DFT results

When Zr2BTe (P63/mmc) is calculated with DFT (PBEsol), the unit-cell parameter a is 3.607 Å, the lattice constant c is 13.28 Å, the volumetric mass density is 7.122 g/cm^3, the ⟨dNN⟩ is 2.556 Å and the shortest interatomic contact is 2.429 Å.
We ran r2SCAN meta-GGA on the Sb_V defect (12-fold site) in V3B2 (P4/mbm) (1 in 18) and found that its unit-cell parameter a is 5.736 Å, its lattice constant c is 3.035 Å, its mean distance between the dopant and its 12 nearest neighbours is 2.590 Å and its change in cell volume per atom is 2.249 %.
We ran r2SCAN meta-GGA on the W_V defect in MgV2O4 (I41/amd) (1 in 8) and found that its unit-cell parameter a is 5.935 Å, its lattice constant c is 8.519 Å, its mean distance between the dopant and its 6 nearest neighbours is 2.013 Å and its change in cell volume per atom is 1.972 %.
When Bi3Te4 (C2/m) is calculated with r²SCAN+D3(BJ) (remark: doubtful: the k-mesh, or the interpolation on it, may be too coarse), the unit-cell parameter a is 7.820 Å, the cell parameter along the b axis is 4.632 Å and the lattice constant c is 13.60 Å.
When MgLa2Ir4Si3 (C222) is calculated with r2SCAN meta-GGA, the unit-cell parameter a is 5.897 Å, the cell parameter along the b axis is 5.899 Å and the lattice constant c is 10.38 Å.
When TaPd6Al (P4/mmm) is calculated with r2SCAN meta-GGA, the unit-cell parameter a is 3.906 Å and the lattice constant c is 7.786 Å.
We ran r²SCAN+D3(BJ) on the Se_S defect (site 2 of 5) in ordered Zr0.6Ti0.4S2 (P-1) (1 in 20) and found that its unit-cell parameter a is 3.584 Å, its cell parameter along the b axis is 6.852 Å, its lattice constant c is 13.65 Å, its mean distance between the dopant and its 3 nearest neighbours is 2.634 Å and its change in cell volume per atom is 0.816 %.
We ran r2SCAN meta-GGA on Nb8Ir (Fmmm) and found that its unit-cell parameter a is 4.614 Å, its cell parameter along the b axis is 9.827 Å, its lattice constant c is 13.83 Å, its volumetric mass density is 9.910 g/cm^3, its ⟨dNN⟩ is 2.792 Å and its shortest interatomic contact is 2.782 Å.
When ordered Sn0.5Ge0.5 (P63mc) is calculated with r2SCAN meta-GGA, the unit-cell parameter a is 4.325 Å, the lattice constant c is 14.20 Å, the volumetric mass density is 5.527 g/cm^3, the ⟨dNN⟩ is 2.649 Å and the shortest distance between non-H atoms is 2.647 Å.
We ran r2SCAN meta-GGA on SrRuPb2O6 (P21/c) and found that its unit-cell parameter a is 5.614 Å, its cell parameter along the b axis is 6.279 Å, its lattice constant c is 9.985 Å, its volumetric mass density is 7.903 g/cm^3, its ⟨dNN⟩ is 2.081 Å and its β (conventional cell) is 123.4 deg.
When the Fe_Ru defect in NaBa3RuO6 (R-3c) (1 in 4) is calculated with HSE06 hybrid DFT (remark: not the ground state), the unit-cell parameter a is 10.08 Å, the lattice constant c is 11.85 Å, the mean distance between the dopant and its 6 nearest neighbours is 1.898 Å and the change in cell volume per atom is -0.865 %.
When Y2Cu2In (C2/m) is calculated with r2SCAN meta-GGA, the unit-cell parameter a is 4.197 Å, the cell parameter along the b axis is 13.97 Å, the lattice constant c is 3.644 Å, the volumetric mass density is 6.522 g/cm^3, the ⟨dNN⟩ is 2.737 Å and the average distance d_avg from In to the 2 nearest atoms is 2.819 Å.
When LaOs2Cu2C (P4/mmm) is calculated with r2SCAN meta-GGA, the unit-cell parameter a is 4.032 Å, the lattice constant c is 5.693 Å, the volumetric mass density is 11.81 g/cm^3, the ⟨dNN⟩ is 2.282 Å and the average distance d_avg from Cu to the 5 nearest atoms is 2.563 Å.
We ran DFT (PBEsol) on a vanadium-for-molybdenum substitution in MoCo2Ni (I-4m2) (1 in 9) and found that its unit-cell parameter a is 3.524 Å, its lattice constant c is 7.239 Å, its mean distance between the dopant and its 12 nearest neighbours is 2.492 Å and its change in cell volume per atom is -0.560 %.
We ran r2SCAN meta-GGA on the Ge_Al defect in Ag2ZnAlTe4 (I-4) (1 in 4) and found that its unit-cell parameter a is 6.319 Å, its lattice constant c is 12.14 Å, its mean distance between the dopant and its 4 nearest neighbours is 2.637 Å and its change in cell volume per atom is 0.141 %.
We ran DFT (PBEsol) on the Ta_Ca defect (site 2 of 2) in CaPd3Si2 (Imm2) (1 in 6) and found that its unit-cell parameter a is 7.163 Å, its cell parameter along the b axis is 9.639 Å, its lattice constant c is 5.604 Å, its mean distance between the dopant and its 20 nearest neighbours is 3.274 Å and its change in cell volume per atom is -2.013 %.
When ZnSnCSe (I212121) is calculated with r2SCAN meta-GGA, the unit-cell parameter a is 5.211 Å, the cell parameter along the b axis is 5.280 Å and the lattice constant c is 11.30 Å.
We ran r2SCAN meta-GGA on the Mo_Mn defect in MnFeCo2Ni4 (P-4m2) (1 in 4) and found that its unit-cell parameter a is 3.571 Å, its lattice constant c is 6.970 Å, its mean distance between the dopant and its 12 nearest neighbours is 2.523 Å and its change in cell volume per atom is 0.446 %.
When Cd substituting for Au in Lu2Au2In (P4/mbm) (1 in 12) is calculated with r2SCAN meta-GGA, the unit-cell parameter a is 7.796 Å, the lattice constant c is 3.665 Å, the mean distance between the dopant and its 9 nearest neighbours is 3.030 Å and the change in cell volume per atom is 0.799 %.
We ran DFT (PBEsol) on the Se_O defect (4-fold site) in A-gadolinium(III) oxide (1 in 18) and found that its unit-cell parameter a is 3.790 Å, its lattice constant c is 5.893 Å, its mean distance between the dopant and its 4 nearest neighbours is 2.674 Å and its change in cell volume per atom is 5.855 %.
When TiNb3C2N2 (R3m) is calculated with r2SCAN meta-GGA, the unit-cell parameter a is 3.115 Å and the lattice constant c is 30.73 Å.
We ran DFT (PBEsol) on the Al_B defect in Fe2Rh6B (Fm-3m) (1 in 4) and found that its unit-cell parameter a is 7.811 Å, its mean distance between the dopant and its 6 nearest neighbours is 2.196 Å and its change in cell volume per atom is 3.165 %.
We ran r2SCAN meta-GGA on the Cd_Zn defect in Y4PtZn2Al (R-3m) (1 in 8) and found that its unit-cell parameter a is 5.041 Å, its lattice constant c is 24.60 Å, its mean distance between the dopant and its 14 nearest neighbours is 3.322 Å and its change in cell volume per atom is 0.886 %.
When CoPt2Ni (P4/mmm) is calculated with r2SCAN meta-GGA, the unit-cell parameter a is 2.690 Å, the lattice constant c is 7.321 Å, the volumetric mass density is 15.92 g/cm^3, the ⟨dNN⟩ is 2.639 Å and the shortest interatomic contact is 2.638 Å.